Calculated properties

Task: estimate the r2SCAN+SOC result for a neutral Zn-on-Si antisite (site 1 of 3) in La2Rh3ZnSi4 in P-4m2 (40-atom cell).
Answer: average DOS within approximately ±0.4 eV of the Fermi level 0.600 states/eV per atom